Simulation summary

* Cs₂Al₄O₇ (space group C2/m, #12): r²SCAN cell volume per atom 15.9 Å3/atom
* Ca₂HfTiO₆ (space group R3, #146): r²SCAN net magnetization 0.00 μB/atom
* Bi₃Te₃BrCl₂ (space group P31m, #157): HSE calculated lowest direct bandgap 1.82 eV
* L12 NiPt₃: r²SCAN cell volume per atom 14.3 Å3/atom